DFT results

When melonite (nickel ditelluride) is calculated with LDA, the density of states N(E) averaged over approximately E<sub>F</sub> ± 0.2 eV is 0.530 states/eV per atom and the ⟨v<sub>F</sub>⟩ is 6.139 10⁵ m/s. When a (010) slab of FeB<sub>4</sub> (iron tetraboride) in Pnnm (10.5 Å film) is calculated with PBE (remark: doubtful), the density of states N(E) averaged over approximately E<sub>F</sub> ± 0.2 eV is 0.255 states/eV per atom. When a (100) slab of YIr<sub>2</sub>Si<sub>2</sub> in I4/mmm (12.0 Å film) is calculated with LDA, the density of states N(E) averaged over approximately E<sub>F</sub> ± 0.2 eV is 0.506 states/eV per atom. We ran PBEsol on the (010) surface of PdAuSn8 in C222 (5.8 Å film) and found that its density of states N(E) averaged over approximately E<sub>F</sub> ± 0.2 eV is 0.196 states/eV per atom. We ran r2SCAN on ZrNb<sub>3</sub>C<sub>4</sub> in R-3m and found that its density of states N(E) averaged over approximately E<sub>F</sub> ± 0.2 eV is 0.314 states/eV per atom. When a (010) slab of Ca<sub>3</sub>Au in Pnma (9.7 Å film) is calculated with r2SCAN, the density of states N(E) averaged over approximately E<sub>F</sub> ± 0.2 eV is 0.816 states/eV per atom. We ran PBE on a (001) slab of Ti<sub>2</sub>Ag in I4/mmm (12.1 Å film) and found that its density of states N(E) averaged over approximately E<sub>F</sub> ± 0.2 eV is 1.697 states/eV per atom. We ran PBEsol on WSiC<sub>2</sub> in R3m and found that its density of states N(E) averaged over approximately E<sub>F</sub> ± 0.2 eV is 0.395 states/eV per atom, its ⟨v<sub>F</sub>⟩ is 3.445 10⁵ m/s, its arithmetic mean of the Voigt and Reuss shear moduli is 114.8 GPa, its isotropic Young's modulus in the Voigt–Reuss–Hill (VRH) scheme is 295.9 GPa, its elastic stiffness coefficient c<sub>11</sub> is 429.6 GPa and its elastic stiffness coefficient c<sub>12</sub> is 139.5 GPa. When a (100) slab of ordered W<sub>0.5</sub>Mo<sub>1.5</sub>N in Imm2 (8.4 Å film) is calculated with PBE, the density of states N(E) averaged over approximately E<sub>F</sub> ± 0.2 eV is 0.629 states/eV per atom. When a (010) slab of Ru<sub>2</sub>P (diruthenium phosphide) in Pnma (3.8 Å film) is calculated with PBEsol, the density of states N(E) averaged over approximately E<sub>F</sub> ± 0.2 eV is 1.259 states/eV per atom. When FeCoNi<sub>2</sub> in Pmmm is calculated with PW91, the density of states N(E) averaged over approximately E<sub>F</sub> ± 0.2 eV is 0.814 states/eV per atom, the ⟨v<sub>F</sub>⟩ is 3.213 10⁵ m/s, the spin polarisation near the Fermi level is -62.34 % and the maximum atom-resolved spin moment is 2.725 Bohr magnetons. When a (100) slab of Ti<sub>2</sub>Cu in I4/mmm (7.2 Å film) is calculated with vdW-DF-C09, the density of states N(E) averaged over approximately E<sub>F</sub> ± 0.2 eV is 1.193 states/eV per atom. We ran PBEsol on a (110) slab of fcc cobalt (4.9 Å film) and found that its density of states N(E) averaged over approximately E<sub>F</sub> ± 0.2 eV is 1.166 states/eV per atom, its spin polarisation near the Fermi level is -70.52 % and its maximum atom-resolved spin moment is 1.797 Bohr magnetons. We ran vdW-DF-cx on an isolated sheet of PtPdTe<sub>2</sub>Se<sub>2</sub> in Pm (2 layers) and found that its density of states N(E) averaged over approximately E<sub>F</sub> ± 0.2 eV is 0.299 states/eV per atom. We ran PBEsol on a (100) slab of MgGaN in P4/nmm (7.9 Å film) and found that its density of states N(E) averaged over approximately E<sub>F</sub> ± 0.2 eV is 0.189 states/eV per atom. We ran WC on ZrTe2 in P-3m1 and found that its density of states N(E) averaged over approximately E<sub>F</sub> ± 0.2 eV is 0.341 states/eV per atom and its ⟨v<sub>F</sub>⟩ is 5.395 10⁵ m/s.